First-principles data

| compound | space group | method | result |
|---|---|---|---|
| KVNiAs$_2$ | I$\bar{4}$m2, No. 119 | r²SCAN | average K Bader charge 0.79 e; average V Bader charge 1.19 e; average Ni Bader charge -0.08 e; average As Bader charge -0.95 e |
| Bi2SnSe4 | Cmcm | r2SCAN+rVV10 | theoretical minimum direct band gap with spin-orbit coupling 0.42 eV |
| Ra$_2$CdSb$_2$ | Ibam, No. 72 | r2SCAN+rVV10 | Sb quadrupolar coupling constant C$_Q$ (absolute value) 196 MHz; max. NQR freq. (Sb) 57.7 MHz |
| Na$_2$CaUSe$_4$ | P2/m, No. 10 | r2SCAN+rVV10 | n-type DOS effective mass 3.1 m0; conduction band effective density of states N$_c$ at room temperature 1.4e+20 per cm³; energy of the next same-spin conduction band above the lowest conduction band 0.23 eV; hole effective mass 2.0 m0; effective hole mass for density of states calculations 3.3 m0; effective valence band density of states (300 K) 1.5e+20 per cm³ |
| Bi$_4$O$_5$F$_2$ | P2$_1$, No. 4 | r²SCAN | theoretical minimum direct band gap with spin-orbit coupling 3.12 eV |
| Sr$_2$CdAs$_2$ | Cmc2$_1$, No. 36 | r2SCAN+rVV10 | splitting of the top two valence bands 0.09 eV |
| CaPd$_3$Si$_2$ | P6/mmm, No. 191 | r²SCAN | EFG V$_{zz}$ (Ca) 1.12 ×10²¹ V/m²; Ca quadrupolar asymmetry parameter η$_Q$ 0.00; Ca quadrupolar coupling constant C$_Q$ (absolute value) 1.10 MHz; max. NQR freq. (Ca) 0.237 MHz; EFG V$_{zz}$ (Pd) 2.68 ×10²¹ V/m²; Pd quadrupolar asymmetry parameter η$_Q$ 0.86 |
| La6Ag5Zn | Immm | r²SCAN | 5d orbital population per La atom (occupied states) 2.3; occupied La 5d band centre relative to E$_F$ -1.71 eV; 4f orbital population per La atom (occupied states) 0.1; occupied La 4f band centre relative to E$_F$ -1.39 eV; 4d orbital population per Ag atom (occupied states) 9.7; occupied Ag 4d band centre relative to E$_F$ -5.08 eV |